Calculated properties

iridium [Fm-3m, #225], surface step with line direction [010] on the (100) plane, non-reconstructed (501) vicinal slab, 1 ML step height, 9.6 Å terrace width
functional: PBEsol
remark: such dipoles came out smaller than the few measured ones
dipole moment per step-edge period μ_step (positive for a work function decrease): 0.286 D

RuAl [Pm-3m], step along [1-10] on the (110) surface, unreconstructed, one layer high, from the vicinal (3 3 -1) surface with terraces 8.9 Å wide, second lowest-energy edge termination in PBEsol at midway chemical potentials, whose least coordinated atom is Ru with 7 neighbours, with 0.5 fewer Al atoms per period than the crystal and its terraces would have
functional: PBEsol
remark: such dipoles came out smaller than the few measured ones
dipole moment per step-edge period μ_step (positive for a work function decrease): -0.003 D

Al [Fm-3m], step along [010] on the (100) surface, unreconstructed, one layer high, from the vicinal (301) surface with terraces 6.0 Å wide
functional: PBEsol
remark: rough, as it depends on the slab's thickness; such dipoles came out smaller than the few measured ones
dipole moment per step-edge period μ_step (positive for a work function decrease): 0.047 D

molybdenum [Im-3m, #229], step running along [01-1] that results from misorientation towards (111) on the (211) surface, non-reconstructed (855) vicinal slab, 1 ML step height, 11.7 Å terrace width
functional: PBEsol
remark: rough, as it depends on the slab's thickness; such dipoles came out smaller than the few measured ones
dipole moment per step-edge period μ_step (positive for a work function decrease): 0.107 D

nickel disilicide, close-packed A-step edge (square microfacet) on the (111) face, CaF2-type, no reconstruction, vicinal (112) with 8.8 Å wide terraces ending in a complete Si-Ni-Si trilayer, step one trilayer high, 2nd-lowest-energy edge (PBEsol, mid-range μ), minimum edge CN = 5 on Si, +1 Si per period vs. bulk plus terraces
functional: r2SCAN+rVV10 on rescaled PBEsol geometries
remark: rough, as it depends on the slab's thickness; such dipoles came out smaller than the few measured ones
dipole moment per step-edge period μ_step (positive for a work function decrease): -0.134 D

cobalt disilicide, close-packed A-step edge (square microfacet) on the (111) face, unreconstructed fluorite lattice, single-height step modelled by a stepped (335) surface, terraces 11.9 Å across capped by a whole Si-Co-Si triple layer, third most favourable edge in PBEsol with chemical potentials halfway between their limits, 4-coordinate Co as the most undercoordinated atom, 1 Si atom missing per repeat compared with the bulk and terraces
functional: LDA on rescaled PBEsol geometries
remark: such dipoles came out smaller than the few measured ones
dipole moment per step-edge period μ_step (positive for a work function decrease): 0.526 D

Ru [P63/mmc], step along [0001] on the (10-10) surface, unreconstructed, terrace ending in a close pair of planes, one layer high, from the vicinal (6-1-50) surface with terraces 14.8 Å wide, second lowest-energy edge termination in PBEsol, whose least coordinated atom is Ru with 5 neighbours
functional: RPBE on rescaled PBEsol geometries
remark: such dipoles came out smaller than the few measured ones
dipole moment per step-edge period μ_step (positive for a work function decrease): 0.398 D

nickel monoaluminide [Pm-3m, #221], ledge along [011] on the (100) surface terminated by the Al layer, unreconstructed single-layer step, from vicinal (3 -1 1) with terrace width 6.1 Å, most stable edge termination in PBEsol at midpoint chemical potentials, its lowest-coordinated atom being 7-fold coordinated Al, deficient by 1 Al per period relative to the bulk and terraces
functional: RPBE on rescaled PBEsol geometries
remark: such dipoles came out smaller than the few measured ones
dipole moment per step-edge period μ_step (positive for a work function decrease): -0.198 D

tungsten disilicide, surface step with line direction [1-10] on the (110) plane, C11b structure, unreconstructed, one layer high, from the vicinal (2 2 -1) surface with terraces 15.6 Å wide, lowest-energy edge termination in PBEsol at midway chemical potentials, whose least coordinated atom is Si with 5 neighbours, with 1 more Si atom per period than the crystal and its terraces would have
functional: LDA on rescaled PBEsol geometries
remark: rough, as it depends on the slab's thickness; such dipoles came out smaller than the few measured ones
dipole moment per step-edge period μ_step (positive for a work function decrease): -0.009 D

copper [Fm-3m, #225], surface step with line direction [1-12] on the (110) plane, non-reconstructed (13 11 -1) vicinal slab, 1 ML step height, 12.4 Å terrace width
functional: LDA on rescaled PBEsol geometries
remark: rough, as it depends on the slab's thickness; such dipoles came out smaller than the few measured ones
dipole moment per step-edge period μ_step (positive for a work function decrease): 0.029 D

molybdenum disilicide, surface step with line direction [1-11] on the (110) plane, C11b structure, unreconstructed, one layer high, from the vicinal (4 3 -1) surface with terraces 13.7 Å wide, third lowest-energy edge termination in PBEsol at midway chemical potentials, whose least coordinated atom is Mo with 5 neighbours, with 1 fewer Si atom per period than the crystal and its terraces would have
functional: RPBE on rescaled PBEsol geometries
remark: such dipoles came out smaller than the few measured ones
dipole moment per step-edge period μ_step (positive for a work function decrease): 0.462 D

niobium [Im-3m, #229], surface step with line direction [1-11] on the (110) plane, non-reconstructed (6 5 -1) vicinal slab, 1 ML step height, 14.8 Å terrace width
functional: LDA on rescaled PBEsol geometries
remark: such dipoles came out smaller than the few measured ones
dipole moment per step-edge period μ_step (positive for a work function decrease): 0.255 D